Compound, Symmetry, Theory, Energy of formation [eV/atom]
tetragonal FePdPt₂, P4/mmm, PET-OMat-S (machine-learned potential), -0.19
tetragonal Cs₂MoCl₄Br₂, I4/mmm, r2SCAN, -1.68